Q: What does RPBE give for In interface diffusion at the Rh(111) ∥ α-quartz SiO2(0001) CSL interface (O-terminated) (surface cell ratio 13:4, misorientation 13.9°, ε1 = -1.5% and ε2 = -1.5% in SiO2) (remark: the same calculation in r2SCAN missed its lab check; an idealized interface; metastable, as the host can rebuild around the defect; may depend on the cell's width)?
A: The Em^[-101] (In interstitial/interstitialcy) is 1.27 eV and the Em^[1-21] (In interstitial/interstitialcy) is 1.27 eV.